Formula	Space group	Case	Theory	Result
(131) HoErB8 surface	Cmmm	-	r²SCAN+rVV10	surface energy 2.39 J m⁻²
CdI	P-3m1	neutral Cd vacancy	r²SCAN+rVV10	change in total cell magnetization due to one vacancy 0.00 μB